1. Cu2SiSe3 (Imm2), (100) surface, 11.7 Å film: hybrid DFT (HSE06) (remark: doubtful: it includes the strain energy of another functional's geometry) surface energy per unit area 0.19 J m-2
2. pyrite-type SnN2(001), 10.2 Å film: PET-MAD-S 1.6 (machine-learned potential) surface energy per unit area 1.38 J m-2